Calculated properties

crystal; system; functional; remark; result
non-crystalline In–Ga–Zn oxide with [In]:[Ga]:[Zn] = 2:1:2; "O atom (of a hydroxyl; neighbours Zn at 1.99 Å (which has 4 O), Ga at 2.05 Å (6 O), Zn at 2.08 Å (5 O); H at 0.969 Å; 0.97 Å from the defect) at interstitial H (charge +1; as a hydroxyl; nearest metals Zn at 2.3 Å, Ga at 2.5 Å, Zn at 2.5 Å, In at 2.7 Å and Ga at 2.9 Å), 1 eV line broadening, absolute energy scale set by the measured peak of ZnO"; r²SCAN with half a core hole; "such values missed their lab check; a learned potential made the glass"; "oxygen K-edge XAS onset (0.25 Mb cross-section threshold) 534.31 eV; O K-edge absorption centroid position in the 528–548 eV window 540.42 eV; position of the 1st of 2 absorption peaks at the O K edge 537.5 eV; energy of the 2nd of 2 maxima in the oxygen K-edge X-ray absorption spectrum 540.4 eV"
amorphous GaZnO_x (Ga/Zn = 1/5); O atom (neighbours Ga at 1.92 Å (which has 5 O), Zn at 1.95 Å (4 O), Zn at 2.02 Å (4 O), Zn at 2.15 Å (5 O)), pristine structure from quench run 1, 1 eV line broadening, absolute energy scale set by the measured peak of ZnO; LAK with a full core hole on r²SCAN geometries; "such values missed their lab check; a learned potential made the glass"; "oxygen K-edge XAS onset (0.25 Mb cross-section threshold) 532.32 eV; O K-edge absorption centroid position in the 528–548 eV window 538.42 eV; position of the 1st of 2 absorption peaks at the O K edge 535.1 eV; energy of the 2nd of 2 maxima in the oxygen K-edge X-ray absorption spectrum 541.1 eV"
a-InGaZnO4 (low density, 4.75 g/cc); "O atom (of a hydroxyl; neighbours Ga at 1.81 Å (which has 4 O), Zn at 1.98 Å (4 O); H at 0.966 Å; 0.97 Å from the defect) at interstitial H (charge +1; as a hydroxyl; nearest metals Ga at 2.4 Å, Zn at 2.6 Å, Ga at 3.2 Å, In at 3.2 Å and Ga at 3.4 Å), 1 eV line broadening, absolute energy scale set by the measured peak of ZnO"; r²SCAN with a full core hole; "such values missed their lab check; a learned potential made the glass; includes a lasting rearrangement of the glass"; "oxygen K-edge XAS onset (0.25 Mb cross-section threshold) 533.99 eV; O K-edge absorption centroid position in the 528–548 eV window 539.42 eV; position of the 1st of 2 absorption peaks at the O K edge 536.5 eV; energy of the 2nd of 2 maxima in the oxygen K-edge X-ray absorption spectrum 541.7 eV"
non-crystalline In–Ga–Zn oxide with [In]:[Ga]:[Zn] = 1:4:1; "O atom (neighbours Ga at 1.92 Å (which has 4 O), In at 2.15 Å (5 O), Ga at 2.18 Å (5 O), In at 2.19 Å (5 O); 2.5 Å from the defect) at an O vacancy (charge +2; the missing O was bonded to 1 In and 2 Ga; nearest metals In at 2.2 Å, Ga at 2.7 Å, Ga at 2.8 Å, In at 3.3 Å and Ga at 3.5 Å), 1 eV line broadening, absolute energy scale set by the measured peak of ZnO"; LAK with a full core hole on r²SCAN geometries; "such values missed their lab check; a learned potential made the glass"; "oxygen K-edge XAS onset (0.25 Mb cross-section threshold) 531.64 eV; O K-edge absorption centroid position in the 528–548 eV window 538.65 eV; position of the 1st of 4 absorption peaks at the O K edge 533.0 eV; energy of the 2nd of 4 maxima in the oxygen K-edge X-ray absorption spectrum 535.4 eV; oxygen K-edge NEXAFS peak position (3rd peak out of 4) 540.5 eV; energy position of peak 4 of 4 in the O K-edge X-ray absorption near-edge structure 547.0 eV"
amorphous In-Zn oxide (In:Zn = 2:1); "O atom (of a hydroxyl; neighbours In at 2.16 Å (which has 6 O), In at 2.17 Å (5 O), In at 2.33 Å (5 O); H at 0.990 Å; 0.99 Å from the defect) at interstitial H (charge +1; as a hydroxyl; nearest metals In at 2.6 Å, In at 2.6 Å, In at 2.7 Å, Zn at 2.8 Å and Zn at 2.9 Å), 1 eV broadening, energy scale calibrated to ZnO's measured peak"; r²SCAN with half a core hole; "such values missed their lab check; a learned potential made the glass"; "oxygen K-edge XAS onset (0.25 Mb cross-section threshold) 533.68 eV; O K-edge absorption centroid position in the 528–548 eV window 539.95 eV; position of the 1st of 2 absorption peaks at the O K edge 535.1 eV; energy of the 2nd of 2 maxima in the oxygen K-edge X-ray absorption spectrum 539.7 eV"
amorphous InZnO_x (In/Zn = 1/2); "O atom (of a hydroxyl; neighbours Zn at 2.07 Å (which has 5 O), Zn at 2.13 Å (4 O), In at 2.36 Å (6 O); H at 0.968 Å; 0.97 Å from the defect) at interstitial H (charge +1; as a hydroxyl; nearest metals Zn at 2.5 Å, Zn at 2.5 Å, Zn at 2.7 Å, Zn at 2.7 Å and In at 2.8 Å), 1 eV line broadening, absolute energy scale set by the measured peak of ZnO"; LAK with a full core hole on r²SCAN geometries; "such values missed their lab check; a learned potential made the glass"; "oxygen K-edge XAS onset (0.25 Mb cross-section threshold) 533.06 eV; O K-edge absorption centroid position in the 528–548 eV window 539.28 eV; position of the 1st of 4 absorption peaks at the O K edge 535.0 eV; energy of the 2nd of 4 maxima in the oxygen K-edge X-ray absorption spectrum 537.5 eV; oxygen K-edge NEXAFS peak position (3rd peak out of 4) 540.0 eV; energy position of peak 4 of 4 in the O K-edge X-ray absorption near-edge structure 546.7 eV"
amorphous In-Ga oxide (In:Ga = 2:1); O atom (neighbours Ga at 1.90 Å (which has 4 O), In at 2.10 Å (5 O), In at 2.21 Å (5 O)), defect-free, quenched sample 3, 1 eV broadening, energy scale calibrated to ZnO's measured peak; r²SCAN with a full core hole; "such values missed their lab check; a learned potential made the glass"; "oxygen K-edge XAS onset (0.25 Mb cross-section threshold) 531.63 eV; O K-edge absorption centroid position in the 528–548 eV window 538.38 eV; position of the 1st of 2 absorption peaks at the O K edge 533.6 eV; energy of the 2nd of 2 maxima in the oxygen K-edge X-ray absorption spectrum 538.5 eV"
non-crystalline In–Ga–Zn oxide with [In]:[Ga]:[Zn] = 3:1:2; O atom (neighbours Ga at 1.87 Å (which has 4 O), Zn at 1.97 Å (4 O), In at 2.13 Å (5 O)), pristine structure from quench run 5, 1 eV line broadening, absolute energy scale set by the measured peak of ZnO; r²SCAN with half a core hole; "such values missed their lab check; a learned potential made the glass"; "oxygen K-edge XAS onset (0.25 Mb cross-section threshold) 531.84 eV; O K-edge absorption centroid position in the 528–548 eV window 538.75 eV; position of the 1st of 3 absorption peaks at the O K edge 536.0 eV; energy of the 2nd of 3 maxima in the oxygen K-edge X-ray absorption spectrum 538.9 eV; oxygen K-edge NEXAFS peak position (3rd peak out of 3) 545.8 eV"
amorphous GaZnO_x (Ga/Zn = 1/2); "O atom (of a hydroxyl; neighbours Zn at 1.99 Å (which has 4 O), Zn at 2.01 Å (4 O), Zn at 2.03 Å (5 O); H at 0.985 Å; 0.99 Å from the defect) at interstitial H (charge +1; as a hydroxyl; nearest metals Zn at 2.4 Å, Zn at 2.4 Å, Zn at 2.4 Å, Ga at 2.6 Å and Zn at 2.8 Å), 1 eV line broadening, absolute energy scale set by the measured peak of ZnO"; r²SCAN with half a core hole; "such values missed their lab check; a learned potential made the glass; includes a lasting rearrangement of the glass"; "oxygen K-edge XAS onset (0.25 Mb cross-section threshold) 534.13 eV; O K-edge absorption centroid position in the 528–548 eV window 540.67 eV; position of the 1st of 2 absorption peaks at the O K edge 538.6 eV; energy of the 2nd of 2 maxima in the oxygen K-edge X-ray absorption spectrum 541.0 eV"
amorphous In-Zn oxide (In:Zn = 5:1); O atom (neighbours Zn at 2.09 Å (which has 4 O), In at 2.11 Å (5 O), Zn at 2.15 Å (5 O), In at 2.17 Å (6 O)), defect-free, quenched sample 3, 1 eV broadening, energy scale calibrated to ZnO's measured peak; r²SCAN with half a core hole; "such values missed their lab check; a learned potential made the glass"; "oxygen K-edge XAS onset (0.25 Mb cross-section threshold) 531.37 eV; O K-edge absorption centroid position in the 528–548 eV window 538.22 eV; position of the 1st of 3 absorption peaks at the O K edge 533.9 eV; energy of the 2nd of 3 maxima in the oxygen K-edge X-ray absorption spectrum 536.7 eV; oxygen K-edge NEXAFS peak position (3rd peak out of 3) 539.7 eV"
amorphous GaZnO_x (Ga/Zn = 1/1); O atom (neighbours Ga at 1.87 Å (which has 4 O), Ga at 1.88 Å (4 O), Ga at 2.07 Å (5 O)), pristine structure from quench run 4, 1 eV line broadening, absolute energy scale set by the measured peak of ZnO; r²SCAN with half a core hole; "such values missed their lab check; a learned potential made the glass"; "oxygen K-edge XAS onset (0.25 Mb cross-section threshold) 532.94 eV; O K-edge absorption centroid position in the 528–548 eV window 538.90 eV; position of the only O K-edge absorption peak 535.2 eV"
non-crystalline In–Ga–Zn oxide with [In]:[Ga]:[Zn] = 5:1:6; O atom (neighbours Zn at 2.19 Å (which has 6 O), In at 2.19 Å (6 O), In at 2.22 Å (6 O), In at 2.27 Å (6 O)), pristine structure from quench run 7, 1 eV line broadening, absolute energy scale set by the measured peak of ZnO; LAK with a full core hole on r²SCAN geometries; "such values missed their lab check; a learned potential made the glass"; "oxygen K-edge XAS onset (0.25 Mb cross-section threshold) 531.47 eV; O K-edge absorption centroid position in the 528–548 eV window 538.04 eV; position of the 1st of 2 absorption peaks at the O K edge 533.2 eV; energy of the 2nd of 2 maxima in the oxygen K-edge X-ray absorption spectrum 538.3 eV"
amorphous In-Ga-Zn oxide (In:Ga:Zn = 2:3:1); O atom (neighbours Ga at 1.85 Å (which has 5 O), Ga at 1.87 Å (5 O), In at 2.21 Å (5 O)), defect-free, quenched sample 8, 1 eV broadening, energy scale calibrated to ZnO's measured peak; r²SCAN with half a core hole; "such values missed their lab check; a learned potential made the glass"; "oxygen K-edge XAS onset (0.25 Mb cross-section threshold) 532.20 eV; O K-edge absorption centroid position in the 528–548 eV window 539.12 eV; position of the 1st of 3 absorption peaks at the O K edge 534.4 eV; energy of the 2nd of 3 maxima in the oxygen K-edge X-ray absorption spectrum 539.4 eV; oxygen K-edge NEXAFS peak position (3rd peak out of 3) 545.4 eV"
non-crystalline In–Ga–Zn oxide with [In]:[Ga]:[Zn] = 1:2:1; "O atom (of a hydroxyl; neighbours Ga at 1.89 Å (which has 5 O), Zn at 2.00 Å (4 O); H at 0.976 Å; 0.98 Å from the defect) at interstitial H (charge +1; as a hydroxyl; nearest metals Ga at 2.4 Å, Zn at 2.6 Å, Ga at 2.7 Å, Ga at 3.3 Å and In at 3.4 Å), 1 eV line broadening, absolute energy scale set by the measured peak of ZnO"; LAK with a full core hole on r²SCAN geometries; "such values missed their lab check; a learned potential made the glass"; "oxygen K-edge XAS onset (0.25 Mb cross-section threshold) 533.99 eV; O K-edge absorption centroid position in the 528–548 eV window 539.07 eV; position of the only O K-edge absorption peak 537.7 eV"
amorphous InZnO_x (In/Zn = 1/5); "O atom (neighbours Zn at 1.90 Å (which has 4 O), Zn at 1.92 Å (4 O), Zn at 2.00 Å (3 O), Zn at 2.00 Å (4 O); 2.61 Å from the defect) at an O vacancy (charge 0; the missing O was bonded to 4 Zn; nearest metals Zn at 1.6 Å, Zn at 1.7 Å, Zn at 1.8 Å, Zn at 2.5 Å and In at 3.0 Å), 1 eV line broadening, absolute energy scale set by the measured peak of ZnO"; LAK with a full core hole on r²SCAN geometries; "such values missed their lab check; a learned potential made the glass; it may ionize in a larger cell"; "oxygen K-edge XAS onset (0.25 Mb cross-section threshold) 531.97 eV; O K-edge absorption centroid position in the 528–548 eV window 538.66 eV; position of the 1st of 3 absorption peaks at the O K edge 533.6 eV; energy of the 2nd of 3 maxima in the oxygen K-edge X-ray absorption spectrum 538.1 eV; oxygen K-edge NEXAFS peak position (3rd peak out of 3) 545.7 eV"
non-crystalline In–Ga–Zn oxide with [In]:[Ga]:[Zn] = 2:1:1; "O atom (neighbours Ga at 1.83 Å (which has 4 O), Zn at 1.94 Å (4 O), In at 2.11 Å (5 O); 3.02 Å from the defect) at an O vacancy (charge +2; the missing O was bonded to 1 In, 2 Ga and 1 Zn; nearest metals Ga at 2.1 Å, Ga at 2.3 Å, In at 2.7 Å, Ga at 3.0 Å and Zn at 3.0 Å), 1 eV line broadening, absolute energy scale set by the measured peak of ZnO"; LAK with a full core hole on r²SCAN geometries; "such values missed their lab check; a learned potential made the glass; includes a lasting rearrangement of the glass"; "oxygen K-edge XAS onset (0.25 Mb cross-section threshold) 531.71 eV; O K-edge absorption centroid position in the 528–548 eV window 538.40 eV; position of the 1st of 3 absorption peaks at the O K edge 533.9 eV; energy of the 2nd of 3 maxima in the oxygen K-edge X-ray absorption spectrum 538.5 eV; oxygen K-edge NEXAFS peak position (3rd peak out of 3) 546.5 eV"
amorphous In-Ga-Zn oxide (In:Ga:Zn = 1:3:6); O atom (neighbours Zn at 1.97 Å (which has 4 O), Ga at 2.02 Å (5 O), Zn at 2.10 Å (5 O), In at 2.16 Å (6 O)), defect-free, quenched sample 5, 1 eV broadening, energy scale calibrated to ZnO's measured peak; r²SCAN with a full core hole; "such values missed their lab check; a learned potential made the glass"; "oxygen K-edge XAS onset (0.25 Mb cross-section threshold) 531.72 eV; O K-edge absorption centroid position in the 528–548 eV window 538.67 eV; position of the 1st of 2 absorption peaks at the O K edge 534.5 eV; energy of the 2nd of 2 maxima in the oxygen K-edge X-ray absorption spectrum 538.9 eV"
amorphous Ga-Zn oxide (Ga:Zn = 5:1); O atom (neighbours Ga at 1.87 Å (which has 5 O), Ga at 1.93 Å (5 O), Ga at 1.95 Å (5 O)), defect-free, quenched sample 3, 1 eV broadening, energy scale calibrated to ZnO's measured peak; r²SCAN with half a core hole; "such values missed their lab check; a learned potential made the glass"; "oxygen K-edge XAS onset (0.25 Mb cross-section threshold) 532.67 eV; O K-edge absorption centroid position in the 528–548 eV window 539.39 eV; position of the 1st of 5 absorption peaks at the O K edge 534.4 eV; energy of the 2nd of 5 maxima in the oxygen K-edge X-ray absorption spectrum 538.0 eV; oxygen K-edge NEXAFS peak position (3rd peak out of 5) 540.1 eV; energy position of peak 4 of 5 in the O K-edge X-ray absorption near-edge structure 542.2 eV"
amorphous InGaO_x (In/Ga = 1/2); "O atom (of a hydroxyl; neighbours Ga at 1.98 Å (which has 5 O), In at 2.16 Å (6 O), In at 2.51 Å (7 O); H at 1.002 Å; 1.0 Å from the defect) at interstitial H (charge +1; as a hydroxyl; nearest metals Ga at 2.3 Å, Ga at 2.4 Å, In at 2.5 Å, Ga at 3.0 Å and In at 3.0 Å), 1 eV line broadening, absolute energy scale set by the measured peak of ZnO"; LAK with a full core hole on r²SCAN geometries; "such values missed their lab check; a learned potential made the glass"; "oxygen K-edge XAS onset (0.25 Mb cross-section threshold) 533.63 eV; O K-edge absorption centroid position in the 528–548 eV window 539.70 eV; position of the only O K-edge absorption peak 538.6 eV"
amorphous InZnO_x (In/Zn = 1/3); O atom (neighbours Zn at 1.98 Å (which has 4 O), Zn at 1.98 Å (4 O), In at 2.07 Å (5 O), Zn at 2.14 Å (5 O)), pristine structure from quench run 4, 1 eV line broadening, absolute energy scale set by the measured peak of ZnO; r²SCAN with half a core hole; "such values missed their lab check; a learned potential made the glass"; "oxygen K-edge XAS onset (0.25 Mb cross-section threshold) 531.63 eV; O K-edge absorption centroid position in the 528–548 eV window 538.79 eV; position of the 1st of 3 absorption peaks at the O K edge 535.3 eV; energy of the 2nd of 3 maxima in the oxygen K-edge X-ray absorption spectrum 537.2 eV; oxygen K-edge NEXAFS peak position (3rd peak out of 3) 540.4 eV"
amorphous GaZnO_x (Ga/Zn = 2/1); O atom (neighbours Ga at 1.83 Å (which has 4 O), Ga at 1.89 Å (4 O), Zn at 2.02 Å (4 O)), pristine structure from quench run 1, 1 eV line broadening, absolute energy scale set by the measured peak of ZnO; LAK with a full core hole on r²SCAN geometries; "such values missed their lab check; a learned potential made the glass"; "oxygen K-edge XAS onset (0.25 Mb cross-section threshold) 532.40 eV; O K-edge absorption centroid position in the 528–548 eV window 538.69 eV; position of the 1st of 3 absorption peaks at the O K edge 533.9 eV; energy of the 2nd of 3 maxima in the oxygen K-edge X-ray absorption spectrum 542.7 eV; oxygen K-edge NEXAFS peak position (3rd peak out of 3) 546.7 eV"
amorphous In-Zn oxide (In:Zn = 1:1); O atom (neighbours Zn at 1.99 Å (which has 4 O), Zn at 1.99 Å (4 O), In at 2.16 Å (5 O), In at 2.17 Å (6 O)), defect-free, quenched sample 6, 1 eV broadening, energy scale calibrated to ZnO's measured peak; r²SCAN with a full core hole; "such values missed their lab check; a learned potential made the glass"; "oxygen K-edge XAS onset (0.25 Mb cross-section threshold) 531.81 eV; O K-edge absorption centroid position in the 528–548 eV window 538.57 eV; position of the 1st of 2 absorption peaks at the O K edge 534.0 eV; energy of the 2nd of 2 maxima in the oxygen K-edge X-ray absorption spectrum 537.9 eV"
amorphous In-Ga-Zn oxide (In:Ga:Zn = 1:1:2); "O atom (neighbours Ga at 1.83 Å (which has 4 O), Ga at 1.85 Å (4 O), Zn at 2.14 Å (4 O); 3.19 Å from the defect) at an O vacancy (charge 0; the missing O was bonded to 1 In and 2 Zn; nearest metals Zn at 1.9 Å, Zn at 2.0 Å, Ga at 2.7 Å, In at 2.7 Å and Zn at 3.5 Å), 1 eV broadening, energy scale calibrated to ZnO's measured peak"; r²SCAN with a full core hole; "such values missed their lab check; a learned potential made the glass"; "oxygen K-edge XAS onset (0.25 Mb cross-section threshold) 532.17 eV; O K-edge absorption centroid position in the 528–548 eV window 538.54 eV; position of the 1st of 3 absorption peaks at the O K edge 534.6 eV; energy of the 2nd of 3 maxima in the oxygen K-edge X-ray absorption spectrum 539.2 eV; oxygen K-edge NEXAFS peak position (3rd peak out of 3) 542.7 eV"
amorphous In-Ga-Zn oxide (In:Ga:Zn = 4:2:3); "O atom (neighbours In at 2.10 Å (which has 5 O), In at 2.15 Å (5 O), In at 2.21 Å (5 O), In at 2.52 Å (6 O); 2.56 Å from the defect) at an O vacancy (charge 0; the missing O was bonded to 3 In; nearest metals In at 1.5 Å, In at 2.1 Å, In at 2.5 Å, Zn at 2.8 Å and Zn at 3.3 Å), 1 eV broadening, energy scale calibrated to ZnO's measured peak"; LAK with a full core hole on r²SCAN geometries; "such values missed their lab check; a learned potential made the glass"; "oxygen K-edge XAS onset (0.25 Mb cross-section threshold) 530.66 eV; O K-edge absorption centroid position in the 528–548 eV window 538.44 eV; position of the 1st of 4 absorption peaks at the O K edge 533.2 eV; energy of the 2nd of 4 maxima in the oxygen K-edge X-ray absorption spectrum 535.0 eV; oxygen K-edge NEXAFS peak position (3rd peak out of 4) 540.3 eV; energy position of peak 4 of 4 in the O K-edge X-ray absorption near-edge structure 545.9 eV"